DFT results

The reaction AsH3(g) + H* → AsH2* + H2(g) (exchange with a surface group; the two bonds swap partners) at a surface Ge atom next to Ge on H-passivated Si(001)-(2×1) (A = 2.36 nm² per surface cell) was studied in ωB97M-V//r2SCAN+rVV10 with a CCSD(T) cluster correction (remark: not checked against measurements), where its energy barrier measured from the adsorbed state equals 2.27 eV, its ΔE_TS with reactants at infinite separation as reference equals 2.03 eV, its E_a,rev (from adsorbed products) equals 2.58 eV and its overall energy barrier including desorption (largest rise from any state to a later one) equals 2.27 eV.